formula  symmetry  theory  remark  alloy formation enthalpy from the Pm parent compounds GaSb3SeTe5 and GaSc3SeTe5 [meV/atom]
GaSbSc2SeTe5  Pm  PBE+SOC  doubtful: it includes the strain energy of another functional's geometry  -3.010
GaScSb2SeTe5  Pm  PBE+SOC  doubtful: it includes the strain energy of another functional's geometry  6.448